DFT results

formula & symmetry & functional & ε2^inter(0.5 eV) & ε2^inter(0.75 eV) & ε2^inter(1 eV) & ε2^inter(1.25 eV) & ε2^inter(1.5 eV) & ε2^inter(2 eV) \\
\hline
PdAuBi2 & P-3m1 & DFT-r2SCAN & 59 & 70 & 50 & 35 & 31 & 17 \\
AlMgSi & Pnma & DFT-r2SCAN & 66 & 71 & 54 & 39 & 24 & 19 \\